| Crystal | Symmetry | Case | Functional | Result |
|---|---|---|---|---|
| SrNi3 | #166 | - | SevenNet-0 (machine-learned potential) | G_Hill 27.19 GPa; Young's modulus E in the Hill approximation 71.61 GPa; C11 169.0 GPa; C12 56.57 GPa; C13 12.75 GPa; C33 110.5 GPa |
| Gd3Ag2Al | #123 | - | SevenNet-0 (machine-learned potential) | mean atomic volume 24.9 Å³/atom |
| Ru4Zn2GaGe | P4/mmm | - | hybrid DFT (HSE06) | density of electronic states g(E) within roughly 0.2 eV on either side of the Fermi level 0.885 states/eV per atom |
| Ga2Al3P2Sb3 | #160 | at a pressure of 6 GPa | DFT (r2SCAN) | mean atomic volume 23.5 Å³/atom |